DFT results

When a (10$\bar{1}$0) slab of Mg$_{2}$K$_{2}$Si$_{2}$O$_{7}$ (P$\bar{3}$1m, trigonal) (13.2 Å thick film) is calculated with r2SCAN+rVV10, the electron affinity (EA) is 0.5 eV.
When the (100) surface of Ag5F3Br2 (C2/m) (10.3 Å film) is calculated with PBEsol, the electron affinity (EA) is 5.6 eV.